First-principles data

* CrFe₃O₆ [R3]: revPBE net magnetic moment μ 0.20 μB/atom
* V3Mn3Sn2 [Pm], +1% uniaxial strain along [010]: GGA-PBE (remark: doubtful) net magnetic moment μ 0.59 μB/atom